acid hydrolysis of the Si–O bond in the SiO2 cluster model SiF3-OSi(OH)F2 by aqueous H3O⁺, plus 3 explicit H2O, etchant conc. 1 M, proceeding associatively by PBE0-D3(BJ)/SMD//B3LYP-D4 (remark: this method missed its lab check; probably too high, as the hydronium must stay beside the bond) -> Gibbs energy of the reactant complex relative to the separated reactants (25 °C) 28.9 kJ/mol, Gibbs energy of the first transition state relative to the separated reactants (Si-O forms, 25 °C) 52.6 kJ/mol, Gibbs energy of the intermediate relative to the separated reactants (adduct, 25 °C) 40.2 kJ/mol, Gibbs energy of the second transition state relative to the separated reactants (Si-O breaks and 2 H transfers, 25 °C) 70.6 kJ/mol, Gibbs energy of the product complex relative to the separated reactants (25 °C) 48.9 kJ/mol
gas-phase dissociative electron attachment e⁻ + BH2(OtBu) → BH2 + OtBu⁻ by r2SCAN-D4//ωB97X-D3(BJ) (remark: not checked against measurements) -> thermochemical threshold energy at 0 K 4.00 eV
aqueous cleavage of the Si-N bond of Si(NH2)2(OH)-NHSiH3 (a cluster model of silicon nitride) by acetic acid, 3 additional explicit waters, etchant concentration 1 mol/L, associative mechanism, alternative to the lowest-energy path located by ωB97M-V/SMD//B3LYP-D4 (remark: this method missed its lab check; ωB97M-V's Si-N barriers are far below those from measured etch rates) -> Gibbs energy barrier at 25 °C (largest rise from the reactants or any minimum reached first) 57.6 kJ/mol
gas-phase reaction AsMe2(NCO) → AsMe2 + NCO by r2SCAN-D4//PBE0-D3(BJ) (remark: not checked against measurements) -> bond dissociation enthalpy at 298 K 327.6 kJ/mol
reaction cyclo[C(CCH)CHCHCHCHCH]* → cyclo[C(CCH)CCHCHCHCH]* + H* on Mo(110) precovered with 10.7 O per nm², simulation cell of 1.12 nm² in the surface plane by harmonic transition-state theory on rev-vdW-DF2 (remark: this method missed its lab check on clean surfaces' barriers; the layer rearranges into a higher form than its reference, and a lower one may exist; the layer rearranges into a lower form than its reference; the layer has a lower arrangement that the search missed) -> log10 of the backward rate constant in s⁻¹ (300 °C, per site at unit coverages) 3.9
gaseous SnCl(OiPr)3 by PBE0-D3(BJ) -> Sn-Cl distance (centre to ligand) 2.326 Å, Sn-O distance (centre to ligand) 1.940 Å, intrinsic atomic orbital charge on the central Sn 1.66 e, Bader charge on the central Sn 2.36 e
clean Ru(0001) surface, reaction iPrOH → C3H7O* + H* (by C-H scission; iPrOH = isopropanol), lateral cell area: 1.01 nm² by r2SCAN+rVV10 (remark: this method missed its lab check on barriers) -> activation barrier (from the adsorbed state) 0.60 eV, transition-state energy (relative to the separated reactants) -0.49 eV
α-Al2O3, Ni atom occupying an Al lattice site, q = -1, 2 unpaired spins by PBEsol (partly with r2SCAN force constants) + T-matrix (remark: not checked against measurements; the defect's scattering is probably a little low; a weak resonance can come from the cell's size; leaves out scattering by the defect's spin or reorientation) -> resonant phonon-scattering frequency 5.6 THz
reaction cyclo[CH(SiCl2)CHCHCHCH]* → (Cp)* + SiCl2* on Si-terminated ZrSi2(021) (axes c < a < b) by rev-vdW-DF2 (remark: this method missed its lab check) -> activation barrier from the adsorbed reactant 0.52 eV
polar orthorhombic (Pca21) ZrO2 with Ge on 3.12% of the cation sites and uncompensated vacancies on 3.12% of the O sites, stress-free, one quasi-random Zr31GeO62 cell by HSE06 (remark: not checked against measurements) -> lattice constant a 5.277 Å, lattice constant b 5.053 Å, lattice constant c 5.095 Å
zircon-type O4SiZr, F atom occupying an O lattice site, charge +1, atom: Si with 3 O at 1.59 Å and 1 F at 1.68 Å, 1.7 Å from the defect by r2SCAN -> Bader charge of Si (ground state) 3.19 e, change in the Bader charge of Si (from the perfect crystal) 0.00 e
LiAl [Fd-3m], randomly placed Al vacancies, 6.2 per 100 lattice sites, or 12% of the Al sites by r2SCAN on PBEsol geometries (remark: many defects may have changed form on relaxing) -> density of states at the Fermi level 0.19 states/(eV atom)
monoclinic HfO2 [P21/c], B interstitial, spin-polarized, total moment 0 μB at charge state +3 and 1 μB at charge state +2, not the lowest-energy structure but a metastable one at charge state +2 by HISS (remark: one charge is never the lowest (negative U); from an extrapolated curve; such barriers missed their lab check, and real ones can be far lower) -> classical capture barrier from the configuration-coordinate curves (electron capture at charge +3) 0.01 eV, Marcus capture barrier (electron capture at charge +3) 0.02 eV
amorphous InGaZnO4 quenched at 3 K/ps, O atom (bonded to 1 Ga and 3 Zn; 3.46 Å from the defect) at an O vacancy holding one H (charge +1; as H on metal; the missing O was bonded to 2 In and 1 Zn; nearest metals Zn at 2.1 Å, In at 2.1 Å, In at 2.1 Å, Ga at 3.0 Å and Zn at 3.5 Å) by r2SCAN (remark: such values missed their lab check; a learned potential made the glass) -> quadrupole coupling C_Q of ¹⁷O 3.66 MHz, field-gradient asymmetry η 0.19
(101) surface of α-cristobalite SiO2 with a single-silanol density of 4.9 nm⁻², etch step (*O)SiF3 + PF3(g) → *OPF2 + SiF4(g) (PF3 breaking the last Si-O back bond; once the site has reacted with 2 HF), periodic slab with a lateral area of 1.63 nm² by r2SCAN+rVV10 -> length of the new O-P bond in the product 1.61 Å
the aqueous cleavage of the Si-Si bond of Si(SiH3)3-SiH3 (a cluster model of silicon) by HF, 3 further explicit waters, etchant at 1 mol/L, associative path by r2SCAN-D4/SMD//B3LYP-D4 (remark: this method missed its lab check) -> Gibbs energy of the reactant complex relative to the separated reactants (25 °C) 32.3 kJ/mol, Gibbs energy of the first transition state relative to the separated reactants (Si-F forms, 25 °C) 132.1 kJ/mol, Gibbs energy of the intermediate relative to the separated reactants (adduct, 25 °C) 108.5 kJ/mol, Gibbs energy of the second transition state relative to the separated reactants (Si-Si breaks and 2 H transfers, 25 °C) 146.5 kJ/mol, Gibbs energy of the product complex relative to the separated reactants (25 °C) -4.5 kJ/mol
Sc-doped wurtzite GaN with Sc on 33.3% of cation sites, (0001) thin film under +3% biaxial strain, one quasirandom Ga32Sc16N48 supercell, monodomain state by PBEsol (remark: not checked against measurements) -> elastic constant C11 248 GPa, elastic constant C12 115 GPa, elastic constant C13 109 GPa, elastic constant C33 160 GPa, elastic constant C44 86 GPa
strontium copper germanide SrCu2Ge2 [I4/mmm], DFT-r2SCAN optimised crystal structure by LAK -> product ρλ of resistivity and mean free path (constant mean free path, along a) 14.7 ×10⁻¹⁶ Ω m², product ρλ of resistivity and mean free path (constant mean free path, along c) 10.5 ×10⁻¹⁶ Ω m², product ρλ of resistivity and mean free path (constant mean free path, from the conductivity's mean over directions) 13.0 ×10⁻¹⁶ Ω m²
the gas-phase reaction Rh(C5Me5)(cod) + NH3 → Rh(NH2)(cod) + C5Me5H, cod: 1,5-cyclooctadiene by ωB97M(2)//PBE0-D3(BJ) (remark: not checked against measurements) -> reaction enthalpy at 298 K 253.6 kJ/mol
Ge monovacancy in the vicinity of the Si0.75Ge0.25(001)/SiO2 interface with Si0.75Ge0.25 epitaxially strained to Si, 6.3 Å from interface 1 on the Si0.75Ge0.25 side, at a site with 1 Ge and 3 Si nearest neighbours by HSE06 (remark: one site in one model; this method missed its lab check) -> isotropic Si-29 hyperfine coupling of the atom with the most spin (charge state +1) -293.5 MHz
C15 Cr2Ta, DFT-r2SCAN optimised crystal structure by LAK + Boltzmann transport with a constant relaxation time (remark: the same calculation in r2SCAN missed its lab check on Hall coefficients for a constant mean free path) -> ordinary weak-field Hall coefficient at 295 K (negative if electron-like) 2.43 ×10⁻¹⁰ m³/C
an As vacancy near the interface of Al2O3 on cation-terminated In0.5Ga0.5As(001), 1.9 Å into the In0.5Ga0.5As from interface 2, the lower cation-terminated (001) face of In0.5Ga0.5As against Al2O3, at a site bonded to 2 Ga + 2 In by HISS (remark: one site in one model; includes a wider rearrangement of the stack; the defect moves or rebonds away from this site; the same calculation in HSE06 missed its lab check) -> transition level above valence band of In0.5Ga0.5As (+3/+1) 0.24 eV
Si(100)-(2×1):H,OH with one of each on every dimer and all OH along the same edge of the row, surface O atom (bonded to H, and to Al of the adsorbate; 0.4 Å below the adsorbate-free surface's top heavy atom) beside reacted AlMe3 (split into C2H7AlO (with OH from the slab, on O) and CH3 (on Si)), surface concentration Γ = 0.85 nm⁻² by PBEsol ΔSCF on r2SCAN+rVV10 geometries (remark: its lab check passed, but had no case like this; other products may be lower) -> core-level O 1s binding energy (from the vacuum level of the adsorbate-free surface, calibrated to one measured line) 535.38 eV
wurtzite AlN with B on 25% of the cation sites, with the dopants confined to every second basal plane, stress-free, Al36B12N48 cell, single domain by HSE06 (remark: the same calculation in r2SCAN+rVV10 missed its lab check) -> piezoelectric constant d33 4.7 pm/V, piezoelectric constant d31 -1.9 pm/V, piezoelectric constant d15 -1.9 pm/V, piezoelectric constant d33,f of a clamped film (along c) 3.65 pm/V
solid Au(C11H20N2)(Me) (C11H20N2 has SMILES CC(C)(C)n1[c-][n+](C(C)(C)C)cc1), molecular solid crystallizing in P21/c, primitive cell containing 8 formula units by rev-vdW-DF2 -> density 1.947 g/cm³, lattice constant along the unique axis 9.910 Å
amorphous Al2O3 on amorphous InGaZnO4, O atom (bonded to 3 Al at 1.78 to 1.89 Å; 2.9 Å from the defect's centre; 5.3 Å into the amorphous Al2O3 from the interface) at an O vacancy with added Cl (charge +1; 5.2 Å into the amorphous Al2O3 from the interface) in a stack by HSE06 ΔSCF (remark: atoms' shifts narrowly missed their lab check; one small model of the interface; the band offset between the layers probably has the wrong sign) -> core-level O 1s binding-energy shift (relative to the mean line inside the amorphous InGaZnO4 without the defect) 1.27 eV
pristine C54-TiSi2(001), tetrakis(dimethylamido)molybdenum adsorbed, lateral cell area: 1.57 nm² by RPBE//r2SCAN+rVV10 (remark: not checked against measurements; the slab has a lower form) -> molecular adsorption energy (negative if bound) -0.92 eV
monoclinic (P21/c) HfO2 with Nd on 12.5% of the cation sites and compensating vacancies on 3.12% of the O sites, stress-free, one quasi-random Hf28Nd4O62 cell by PBEsol (remark: not checked against measurements; the polar phase is strongly distorted) -> energy relative to the polar Pca21 phase -24.3 meV per formula unit
wurtzite GaN, N self-interstitial, charge 0, Cs symmetry, local vibrational mode: the 2nd highest of 4, mostly of atoms other than the defect's N by r2SCAN -> isotope shift of the harmonic wavenumber (¹⁵N in place of ¹⁴N at an N 1.35 Å from the defect's N) -23.0 cm-1
reaction Ni(Me-amd)2(g) → Ni(s) + 2 CH3NCCH2(g) + 2 HCN(g) + 3 H2(g), Me-amd: N,N'-dimethylacetamidinate by rev-vdW-DF2 (remark: this method missed its lab check, putting depositions too far uphill) -> electronic reaction energy 6.20 eV, reaction free energy with each gas at 1 bar (200 °C) 1.07 eV, reaction free energy with each gas at 1 bar (300 °C) 0.20 eV, reaction free energy with each gas at 1 bar (400 °C) -0.68 eV
gas-phase ligand exchange Ti(N(CH3)2)2Cl2 + AlH3 → TiH(N(CH3)2)Cl2 + AlH2(N(CH3)2) by r2SCAN-D4//ωB97X-D3(BJ) (remark: not checked against measurements) -> reaction enthalpy at 298 K 34.4 kJ/mol
amorphous 2:1:3 indium-gallium-zinc oxide, O atom (bonded to 2 In and 2 Zn at 1.98 to 2.21 Å) (the lower in coupling of 2 such), pristine, quenched model 2 by r2SCAN with semicore states (remark: such values missed their lab check; a learned potential made the glass) -> quadrupole coupling C_Q of ¹⁷O -2.13 MHz